First-principles data

[rev-vdW-DF2] adsorbed OH on Ir(100): nearest surface Ir distance from adsorbate O = 2.10 Å, adsorbate O–H bond length = 0.98 Å